DFT results

r2SCAN run on cubic GaRhFeV [No. 216] finished: shortest Fe–Ga bond length = 2.56 Å, shortest V–Fe bond length = 2.56 Å, shortest V–Rh bond length = 2.56 Å
r2SCAN run on tetragonal Ti₂Ge [No. 139] finished: ⟨V_Bader⟩(Ti) = 12.3 Å^3, ⟨V_Bader⟩(Ge) = 24.2 Å^3
r2SCAN run on monoclinic In₂Pt₃Sc₂ [No. 12] finished: abs(CQ) for In = 197 MHz, position of the highest-frequency peak in the indium NQR spectrum = 32.3 MHz
r2SCAN run on cubic Sn₃LaBa₄O₁₂ [No. 229] finished: ⟨V_Bader⟩(Ba) = 23.5 Å^3, ⟨V_Bader⟩(La) = 16.4 Å^3, ⟨V_Bader⟩(Sn) = 9.8 Å^3, ⟨V_Bader⟩(O) = 14.3 Å^3
r2SCAN run on SrCuSeF [P4/nmm] finished: abs(CQ) for Cu = 0.208 MHz, position of the highest-frequency peak in the copper NQR spectrum = 0.104 MHz, electric field gradient Vzz at Se = 0.22 ×10²¹ V/m², ηQ(Se) = 0.00, electric field gradient Vzz at F = 0.87 ×10²¹ V/m², ηQ(F) = 0.00
r2SCAN run on cubic Ru₂TiSc [No. 225] finished: bare plasma frequency ωpl = 6.28 eV, vF,rms = 6.81 ×10⁵ m/s, bulk resistivity × electron mean free path = 9.34 ×10⁻¹⁶ Ω m²
r2SCAN run on YCuC [C2/m] finished: ⟨V_Bader⟩(Y) = 14.5 Å^3, ⟨V_Bader⟩(Cu) = 17.7 Å^3, ⟨V_Bader⟩(C) = 13.7 Å^3
r²SCAN+U run on trigonal DyFe₃B₄O₁₂ [No. 152] finished: electron occupation of the 5d subshell per dysprosium atom = 1.1, occupied Dy 5d band centre relative to the VBM = -3.41 eV, electron occupation of the 3d subshell per iron atom = 5.6, occupied Fe 3d band centre relative to the VBM = -5.83 eV, electron occupation of the 2p subshell per boron atom = 1.0, occupied B 2p band centre relative to the VBM = -4.80 eV